Calculated properties

Q: What does r²SCAN give for the (100) surface of Cr2VTe4 (C2/m) (ending in Te over V)?
A: The electron work function is 5.38 eV.

Q: What does r²SCAN give for the (110) surface of PuIn3 (Pm-3m) (ending in half a plane of In over PuIn)?
A: The electron work function is 3.74 eV.

Task: estimate the r²SCAN result for the (111) surface of B2 PdIn (terminated by Pd over In).
Answer: electron work function 4.43 eV

Q: What does r²SCAN give for the (10-10) surface of HfMn2 (P63/mmc) (terminated by Mn over 2 Hf)?
A: The electron work function is 3.95 eV.